Calculated properties

formula, symmetry, system, method, remark, magnetic moment per atom [μB/atom]
(110) GaAu2Mn surface, Fm-3m, slab thickness = 8.9 Å, DFT-PBEsol, -, 1.06
Ir5Cr, Cmmm, -, mBEEF, -, 0.20
TmVO4, I41/a, -, DFT-PBEsol, -, 0.33
(010) CrAgSrTe3 surface, P21/m, slab thickness = 8.4 Å, PBEsol+U, -, 0.50
Cu3CaSi4O12, Im-3, -, DFT-HSE06, -, 0.15
(100) VLuO3 perovskite surface, -, slab thickness = 8.3 Å, DFT-r2SCAN, -, 0.40
(110) Ni8Fe3 surface, C2/m, slab thickness = 9.5 Å, DFT-r2SCAN, -, 1.37
(100) IrCs2FCl5 surface, I4mm, slab thickness = 10.7 Å, DFT-HSE06, -, 0.11
VMo2Se5Te, Cm, "two-dimensional (2D) nanosheet, 2-layer stack", HSE06+D3(BJ), -, 0.11
InNiCoSb, Pmma, -, PBEsol+SOC, -, 0.19
(110) NiTeO4 surface, Imma, slab thickness = 4.3 Å, DFT-HSE06, not the ground state, 0.33
(11-20) CuAcTeO6 surface, P312, slab thickness = 7.8 Å, DFT-HSE06, -, 0.04
(11-20) FeTaGe surface, P63mc, slab thickness = 4.1 Å, HSEsol, -, 0.96
Fe2Pd3Au, P4/mmm, "(110) surface, 7.7 Å film", DFT (LDA), -, 1.18
CoRh2, -, "slab cut parallel to the (0001) plane, slab thickness ca. 13 Å, Miller indices {111} in the underlying cubic lattice, Ru substitution at the outermost Rh positions", MS-PBEl, -, 0.59
(110) CuAuNi2 surface, P4mm, slab thickness = 3.8 Å, DFT-PBEsol, doubtful, 0.26
Au2Ni2Co2Mn2N, Fmmm, -, optB88-vdW, -, 1.01
(100) NiPtCoFe surface, I-4m2, slab thickness = 5.5 Å, DFT-r2SCAN, -, 1.60
NiCu2AgAl, Pm, -, DFT-PBEsol, -, 0.04
ScCoPdAl, F-43m, "(110) surface, 8.7 Å film", DFT-PBEsol, -, 0.00
CoRh, -, "slab cut parallel to the (110) plane, slab thickness ca. 9 Å, Miller indices {100} in the underlying cubic lattice, Al substitution at the outermost Co positions", DFT-r2SCAN, -, 0.90
(110) B2 CuGd surface, -, slab thickness = 14.6 Å, DFT-r2SCAN, -, 3.74
(100) Ni3Rh surface, I4/mmm, slab thickness = 3.5 Å, DFT-r2SCAN, -, 0.90
Pt2CoO6, -, "slab cut parallel to the (10-10) plane, thickness ≈ 13 Å, indices referred to the ordered cell, S substituted for the outermost O", HSE03, -, 0.41
(100) Pd3Co surface, I4/mmm, slab thickness = 3.8 Å, DFT (LDA), -, 0.80
NiSn2F6, P-3, "two-dimensional (2D) nanosheet, 1-layer-thick film", rVV10, -, 0.22
(100) CoIr8 surface, I4/mmm, slab thickness = 8.0 Å, DFT-r2SCAN, -, 0.24
(100) CoLaO3 surface, Pnma, slab thickness = 8.0 Å, DFT-HSE06, -, 0.40
(001) lacunar spinel GaV4Se8 surface, F-43m, slab thickness = 15.1 Å, DFT-HSE06, -, 0.54
CoAuF6, P-1, "two-dimensional (2D) nanosheet, 1-layer-thick film", HSE12, -, 0.50
NiPd2, I4/mmm, -, DFT (LDA), -, 0.50
(0001) CmCl3 surface, P63/m, slab thickness = 8.2 Å, DFT-HSE06, -, 1.75